Crystal & Case & Theory & Remark & Minimum Ta–Ta bond length [Å] & d_max(Ta–Ta) [Å] & Ta(surface)-Cl(adsorbate) bond distance [Å] \\
\hline
clean Ta(110) surface & surface Ta atom (bonded to 10 Ta, and to Cl of the adsorbate; level with the adsorbate-free surface's top heavy atom; one of 7 alike) beside reacted MoCl5 (split into Mo (on Ta) and 5 × Cl (on Ta)), adsorbate coverage of 0.81 per nm² & r²SCAN+rVV10 & other products may be lower & 2.72 & 3.34 & 2.52 \\